{"compound": "Bi3RhRb", "space_group": "I4mm, no. 107", "method": "r2SCAN+rVV10", "volume [Å³/atom]": 29.4}
{"compound": "Cu2MnIn", "space_group": "Fm-3m", "method": "DFT-r2SCAN", "energy of formation [eV/atom]": -0.06}
{"compound": "Ti3Ta2C4", "space_group": "C2/m", "method": "DFT-r2SCAN", "bulk modulus [GPa]": 234}
{"compound": "AlIn2As3", "space_group": "I-4m2, no. 119", "method": "DFT-r2SCAN", "shear modulus [GPa]": 33, "Young's modulus [GPa]": 85}